DFT results

LAK on r2SCAN geometries gives an In atom (bonded to 5 O at 2.07 to 2.26 Å) in melt-quenched amorphous InGaZnO4 (quench rate 270 K/ps) (defect-free, melt-quenched sample 2) (remark: such values missed their lab check, which had only other elements; a learned potential made the glass) a ¹¹⁵In quadrupolar coupling constant C_Q of 128 MHz. r2SCAN meta-GGA gives an In atom (bonded to 5 O; 3.27 Å from the defect) at interstitial H (charge -1; as a hydroxyl; nearest metals Zn at 2.2 Å, Zn at 2.4 Å, Zn at 2.4 Å, In at 2.6 Å and Zn at 2.7 Å) in amorphous indium-zinc oxide (1:3 In:Zn) (remark: such values missed their lab check, which had only other elements; a learned potential made the glass; it may ionize in a larger cell; metals trap two of the electrons, and in HSE06 such forms are almost never as stable as charge +1; includes a lasting rearrangement of the glass) a ¹¹⁵In quadrupolar coupling constant C_Q of 193 MHz and a η (EFG) of 0.41. HSE06 on r2SCAN geometries predicts that an In atom (bonded to 5 O; 3.58 Å from the defect) at interstitial H (charge -1; as H on metal; nearest metals In at 1.9 Å, In at 1.9 Å, Zn at 3.5 Å, Zn at 3.5 Å and In at 3.6 Å) in amorphous indium gallium zinc oxide with an atomic ratio of In:Ga:Zn = 4:2:3 (remark: such values missed their lab check, which had only other elements; a learned potential made the glass; usually not the lowest form at this charge; includes a lasting rearrangement of the glass) has a ¹¹⁵In quadrupolar coupling constant C_Q of 345 MHz. LAK on r2SCAN geometries predicts that an In atom (bonded to 5 O; to 6 O without the defect; 2.66 Å from the defect) (the lower in coupling of 2 such) at an O vacancy (charge +2; the missing O was bonded to 4 In; nearest metals In at 2.4 Å, Ga at 2.4 Å, In at 2.6 Å, In at 2.7 Å and In at 2.7 Å) in amorphous indium gallium zinc oxide with an atomic ratio of In:Ga:Zn = 3:1:1 (remark: such values missed their lab check, which had only other elements; a learned potential made the glass; the structure isn't a minimum in HSE06) has a ¹¹⁵In quadrupolar coupling constant C_Q of 146 MHz.